MnTl2GeTe4 [I-42m], at 300 K by r2SCAN+rVV10 → frequency at 50% cumulative lattice thermal conductivity for 100 nm grains 33 cm^-1, frequency at 90% cumulative lattice thermal conductivity for 100 nm grains 90 cm^-1